{"formula": "interstitial O at the Σ5 (310)[001] symmetric tilt grain boundary in diamond-cubic Si", "case": "q = 0, boundary area per solute 0.94 nm²", "xc": "HSE06", "remark": "not checked against measurements", "segregation energy at the most stable site, relative to an interstitial site in bulk Si (negative = favorable segregation) [eV]": -0.57}